DFT results

compound; symmetry; case; theory; remark; result
ScZr2N3; P-3m1; (10-10) surface, 11.1 Å film; r2SCAN+SOC; -; density of states within about 0.2 eV of the Fermi level 0.346 states/eV per atom
rhombohedral AcBrFI; R3m, #160; free-standing 2D crystal, 3 layers thick; optB86b-vdW; doubtful; ionization energy 6.61 eV
rhombohedral C5Nb2Ti3; R-3m, #166; substitutional Ge impurity at the C site (site 2 of 3), on 1 of 20 sublattice sites; HSE06; -; density of states within about 0.4 eV of the Fermi level 0.252 states/eV per atom
triclinic Cd2Hg2PbSe5; P1, #1; neutral vacant Cd site (site 1 of 2), periodic cell with 30 atoms; AK13; -; "calculated widest gap near the Fermi level 1.381 eV; calculated gap between filled and empty levels 0.080 eV"
K2CdSbH; P21/m; (100) surface, 14.1 Å film; rMS-RPBEl; -; electron affinity 0.89 eV
tetragonal Pt2Ru; I4/mmm, #139; (001) surface, 17.5 Å thick; r2SCAN; -; "mean distance to the nearest neighbour 2.680 Å; distance between the film's outermost nuclei 15.43 Å; shortest distance between two atoms 2.648 Å"
monoclinic Br6MnV2; C2/m, #12; -; rVV10; not the ground state; bulk modulus 26 GPa
tetragonal O4Sr5; I4/m, #87; -; HISS+SOC; doubtful; mean electron mass 0.68 m_e
hexagonal S2SnZn; P6_3mc, #186; -; r2SCAN+rVV10; -; calculated smallest direct gap 1.857 eV
tetragonal Cl5Cs2Tl; I4mm, #107; (100) surface, 19.3 Å thick; SOGGA; -; ionization energy 7.09 eV
Pd9NiSn2; P4/mmm; -; WC; "not the ground state; doubtful"; density of states within about 0.4 eV of the Fermi level 1.044 states/eV per atom
orthorhombic Al2LaLuO6; Imm2, #44; neutral vacant La site, periodic cell with 40 atoms; r2SCAN; -; "mean outward shift of the defect site's first shell of neighbours 0.056 Å; largest shift of a host atom 0.098 Å"
orthorhombic CaCu4La2Si4; Immm, #71; -; LDA; -; density of states within about 0.4 eV of the Fermi level 0.436 states/eV per atom
rhombohedral C4MoTi6V; R3m, #160; neutral native vanadium interstitial, 24-atom supercell, referenced to the pure elements; HSE06; doubtful: it includes the strain energy of another functional's geometry; defect formation energy 3.83 eV
monoclinic PSbSnZn; Cc, #9; -; PBEsol; -; elastic Debye temperature 270.5 K
cubic GdHg; Pm-3m, #221; (110) surface, 13.1 Å thick; PBEsol; -; "density of states within about 0.2 eV of the Fermi level 1.488 states/eV per atom; spin polarisation near the Fermi level -12.82 %; largest spin moment on one atom 7.207 μB"